Calculated properties

α-Ga2O3 (R-3c), H substituting for O, 1 in 24
functional: r2SCAN meta-GGA
energy of substitution: 6.03 eV

MgAg₂SnSe₄ (I4̄), substitutional Pb on the Ag site (Pb_Ag) (site 2 of 2), 1 out of 8
functional: DFT (PBEsol)
energy of substitution: 0.39 eV

KClF₆ (R3̄), substitutional S on the Cl site (S_Cl), 1 out of 4
functional: SevenNet-0 (machine-learned potential)
energy of substitution: -7.30 eV

Ba₂NiSbO₆ (Fm3̄m), substitutional Si on the Sb site (Si_Sb), 1 out of 4
functional: DFT (PBEsol)
energy of substitution: -1.37 eV

Sc₂Rh₃Sn₂ (R3m), substitutional Bi on the Sn site (Bi_Sn) (11-fold site), 1 out of 8
functional: r²SCAN+SOC
energy of substitution: 0.44 eV

Bi2Te3-type In₂Te₃, substitutional Y on the In site (Y_In), 1 out of 14
functional: r²SCAN+rVV10
remark: doubtful: the cells may differ in a second way, such as a distortion that only some of them made, so their differences needn't come from the stated change
energy of substitution: -2.96 eV

hafnon (HfSiO₄), substitutional Re on the Hf site (Re_Hf), 1 out of 8
functional: PET-OMat-S (machine-learned potential)
energy of substitution: 9.54 eV

Mn₂Fe₃Pt₃Ni₈ (Pm), substitutional Ag on the Mn site (Ag_Mn) (next to 1 Fe, 1 Mn, 8 Ni and 2 Pt), 1 out of 4
functional: MACE-MPA-0 (machine-learned potential)
energy of substitution: 0.94 eV

Ti₄Pt₃ (R3̄), substitutional Mn on the Ti site (Mn_Ti) (site 2 of 3), 1 out of 16
functional: HSE06 hybrid DFT
remark: doubtful: the cells may be in different spin or electronic states, so their differences needn't come from the stated change
energy of substitution: -0.99 eV

Bi₂Se₃O₁₀ (C2/c), substitutional Au on the Se site (Au_Se) (4-fold site), 1 out of 6
functional: MACE-MPA-0+D3(BJ) (machine-learned potential)
energy of substitution: 5.28 eV

AlBiS₂ (C2/m), substitutional Pb on the Al site (Pb_Al), 1 out of 8
functional: DFT (PBEsol)
remark: doubtful
energy of substitution: 3.29 eV

ScNi₂Al₃ (P6₃/mmc), substitutional Zn on the Ni site (Zn_Ni), 1 out of 16
functional: HSE06 hybrid DFT
remark: doubtful: it includes the strain energy of another functional's geometry
energy of substitution: 1.36 eV

Sc4C3 (I-43d), Y substituting for Sc, 1 in 32
functional: HSE06 hybrid DFT
energy of substitution: 0.83 eV

Pd₂Sb (Cc), substitutional Ge on the Sb site (Ge_Sb) (9-fold site), 1 out of 12
functional: r2SCAN meta-GGA
energy of substitution: -0.01 eV

4Hb-TaSe₂ (P6₃/mmc), substitutional Ga on the Ta site (Ga_Ta) (site 2 of 2), 1 out of 12
functional: HSE06 hybrid DFT
remark: doubtful: it includes the strain energy of another functional's geometry
energy of substitution: 3.33 eV

Sr3Fe3Si2SbO14 (P321), Zn substituting for Fe, 1 in 6
functional: r²SCAN+rVV10
remark: not the ground state
energy of substitution: 1.19 eV

scheelite ScVO₄, substitutional Lu on the vanadium site (Lu_V), 1 out of 8
functional: HSE06 hybrid DFT
remark: doubtful: it includes the strain energy of another functional's geometry
energy of substitution: 3.58 eV

Ca2VO3 (Immm), N substituting for O (site 1 of 2), 1 in 24
functional: SOGGA
remark: doubtful: it includes the strain energy of another functional's geometry
energy of substitution: 3.07 eV

L10 VRh, substitutional Co on the Rh site (Co_Rh), 1 out of 16
functional: BEEF-vdW
remark: doubtful: it includes the strain energy of another functional's geometry
energy of substitution: 0.56 eV

In₅AlP₅Sb (P3m1), substitutional Si on the P site (Si_P) (site 2 of 5), 1 out of 15
functional: r2SCAN meta-GGA
energy of substitution: 1.68 eV

TiO2-II (Pbcn), Co substituting for Ti, 1 in 8
functional: r2SCAN meta-GGA
energy of substitution: 7.99 eV

PtOF₂, substitutional Se on the F site (Se_F) (2-fold site) in a sheet, 1 out of 16
functional: DFT (PBEsol)
energy of substitution: 1.74 eV

Hg2PCl2 (C2/m), Al substituting for Hg (next to 1 Cl and 1 P), 1 in 12
functional: HSE06 hybrid DFT
remark: doubtful: it includes the strain energy of another functional's geometry
energy of substitution: -1.77 eV

rock-salt HfN (Fm3̄m), substitutional Pt on the Hf site (Pt_Hf), 1 out of 16
functional: r²SCAN+SOC
remark: doubtful: it includes the strain energy of another functional's geometry
energy of substitution: 4.93 eV